Calculated properties

Compound; Space group; Theory; Remark; Energy of mixing from TiTaSe and TiTaS in the P4/nmm structure [meV/atom]
ordered TiTaSe₀.₅S₀.₅; Imma; LDA; doubtful: it includes the strain energy of another functional's geometry; 5.898